Calculated properties

Formula; Functional; Shortest distance to an Ag atom at the transition state of the lowest-barrier hop [Å]; Δz from the clean surface's topmost atom, at the saddle point of the hop with the lowest activation energy [Å]; Bader partial charge at the lowest-barrier hop's transition state [e]; abs(ms) of the adatom from Hirshfeld partitioning, saddle point of the lowest-barrier hop [Bohr magnetons]
a single Ru adatom on Ag(111) under 1.5% of biaxial compression; r2SCAN+rVV10; 2.63; 2.01; 0.16; 2.81